Simulation summary

InGaS2Se (Cmc21), sheet, 3 layers
functional: HSE06+D3
remark: doubtful: the cell may not be fully relaxed
ionization potential (IP): 6.99 eV

In2GaTe2Se (I4mm), neutral Te vacancy (next to 1 Ga and 5 In), 30-atom cell, from the pure elements
functional: LDA
remark: doubtful: it includes the strain energy of another functional's geometry
defect formation energy: 1.53 eV

TaRu2In (P4/mmm), Ge substituting for In, 1 in 8
functional: r²SCAN
remark: doubtful: the moment doesn't fit the electron count, so bands are partly filled on this k-mesh
M_tot per cell: 1.381 Bohr magnetons
highest spin magnetic moment among all atomic sites: 0.110 Bohr magnetons

(112̄0) hexagonal NbHfCS surface (P6̄m2, #187), 8.3 Å thick film
functional: r²SCAN
calculated band gap: 0.00 eV

tetragonal MoWTaSi₆ (I4mm, #107), neutral vacancy on the Si sublattice (V_Si) (next to 1 Mo, 5 Si and 4 W), supercell size: 36 atoms, reference: pure elements
functional: r²SCAN-L
remark: doubtful: it includes the strain energy of another functional's geometry
defect formation energy: 2.41 eV

tetragonal PtNi₃Co₈W₄ (I4/mmm, #139)
functional: PBEsol
DOS within ~0.4 eV of EF: 0.882 states/eV per atom
mixing enthalpy with respect to P4/mmm WCo₂Pt and P4/mmm WCo₂Ni: 3.286 meV atom⁻¹

triclinic Nb₃TaS₁₀ (P1, #1)
functional: PET-OMAD-S (machine-learned potential)
bulk modulus B: 38 GPa

(112̄0) trigonal Zn₂MgN₂ surface (P3̄m1, #164), 8.3 Å thick film
functional: HSE06
calculated lowest direct band-gap energy E_dir: 1.092 eV

orthorhombic AuTlThSe₃ (Cmcm, #63)
functional: PBEsol
unit-cell parameter a: 4.183 Å
b-axis length: 14.29 Å
cell parameter along the c axis: 10.74 Å
mass per unit volume: 9.009 g/cm³
mean nearest-neighbor separation: 2.771 Å
average distance between Se and its 3 nearest neighbours: 2.789 Å

tetragonal Ag₂PdCa₃ (P4/mmm, #123), substitutional Pt impurity at the Pd site (Pt_Pd), site fraction 1/4
functional: r²SCAN
substitution energy: -0.64 eV

rhombohedral Zn₂CdS₃ (R3m, #160), substitutional Sb impurity at the Zn site (Sb_Zn) (site 1 of 2), site fraction 1/8
functional: r²SCAN
unit-cell parameter a: 3.979 Å
cell parameter along the c axis: 29.54 Å
average distance from the dopant site to its 4 nearest neighbors: 2.728 Å
relative change in volume per atom: 5.095 %

TiTe (P4/nmm), sheet, 1 layer
functional: MACE-MPA-0 (machine-learned potential)
remark: doubtful: it includes the strain energy of another functional's geometry
enthalpy of formation: -0.62 eV per atom